First-principles data

A (010)-oriented film of AuAg4Sn (roughly 9 angstroms thick, using the ordered phase's crystallographic axes, outermost tin atoms replaced by indium) was studied in HSEsol, where its electronic DOS in a window of about ±0.2 eV centered on the Fermi energy equals 0.310 states/eV per atom.